Simulation summary

Au3AgIn5 [I-4m2]
functional: DFT-r2SCAN
a-axis length: 4.633 Å
unit cell dimension c: 19.36 Å
density ρ: 10.17 g cm⁻³
⟨dNN⟩: 2.800 Å
closest atom–atom distance: 2.774 Å